First-principles data

LaPb2TaO6 (No. 12), (001) in-plane biaxial strain of +2.4% / PBEsol / harmonic mean of the directional hole effective masses: 0.777 m_e / strain energy: 6.512 meV per atom / mean in-plane normal stress in the tension-positive convention: 2.800 GPa
lutetium tantalate (No. 115), fixed ScTaO4 cell / PBE / mean nearest-neighbor separation: 2.075 Å / ⟨dNN⟩ (Lu site, 4-fold coordination): 2.138 Å